First-principles data

| Formula | Space group | Case | Theory | Electron-phonon coupling constant |
|---|---|---|---|---|
| titanium(III) oxide (Ti<sub>2</sub>O<sub>3</sub>) | C2/m | spin-orbit: if heavy | linear response in r²SCAN | 0.47 |
| NiBe<sub>6</sub> | R-3 | spin-orbit: if heavy | linear response in r²SCAN | 0.54 |
| ZrNbC<sub>2</sub> | P4/mmm | spin-orbit: if heavy | linear response in r²SCAN | 0.78 |
| LaZn<sub>2</sub>Si<sub>2</sub> | I4/mmm | - | linear response in r²SCAN | 0.50 |
| Y<sub>6</sub>Al<sub>2</sub>C | Fm-3m | spin-orbit: if heavy | linear response in r²SCAN | 0.44 |
| Ti<sub>5</sub>ON<sub>4</sub> | P6<sub>3</sub>/mmc | - | linear response in r²SCAN | 0.81 |
| Ti2NbWC4 | P2/m | - | linear response in r²SCAN | 0.86 |
| ScZrTc<sub>4</sub> | P6<sub>3</sub>mc | - | linear response in PBEsol | 1.04 |
| Nb<sub>6</sub>InSi | Pmna | - | linear response in r²SCAN | 1.55 |
| V6CoGa | Pm-3 | spin-orbit: if heavy | linear response in r²SCAN | 1.15 |
| Ti<sub>6</sub>NbCN<sub>6</sub> | R3m | - | linear response in PBEsol | 0.72 |
| Zr<sub>2</sub>Zn | I4/mmm | spin-orbit: if heavy | linear response in r²SCAN | 0.71 |
| Nb<sub>4</sub>C<sub>3</sub>N | R-3m | - | linear response in PBEsol | 1.07 |
| In<sub>11</sub>S<sub>16</sub> | P-4m2 | - | linear response in r²SCAN | 0.51 |
| rock-salt titanium carbide | - | spin-orbit: if heavy | linear response in r²SCAN | 0.21 |
| TmTa5B12 | R-3m | - | linear response in r²SCAN | 0.63 |
| Sc<sub>3</sub>Zr<sub>2</sub>N<sub>4</sub> | R-3m | - | linear response in r²SCAN | 0.39 |
| Zr<sub>6</sub>TiN<sub>6</sub>H<sub>2</sub> | R3m | - | linear response in r²SCAN | 0.27 |
| Nb<sub>2</sub>V<sub>3</sub>Ge | P6<sub>3</sub>/mmc | - | linear response in r²SCAN | 0.97 |
| Sc<sub>3</sub>TcC<sub>4</sub> | Immm | - | linear response in r²SCAN | 0.37 |
| RbTcN<sub>2</sub> | Cmce | spin-orbit: if heavy | linear response in r²SCAN | 0.25 |
| Ti<sub>2</sub>NbO | Cmmm | spin-orbit: if heavy | linear response in r²SCAN | 0.26 |
| Pd<sub>4</sub>Si | Cmmm | - | linear response in r²SCAN | 0.18 |
| ScFeSi<sub>3</sub> | I4mm | spin-orbit: if heavy | linear response in r²SCAN | 0.49 |